Calculated properties

- Hf2ZrTiSe8 in P-3m1, +1.2% biaxial strain in the (0001) plane: rev-vdW-DF2 volume 24.6 Å³ per atom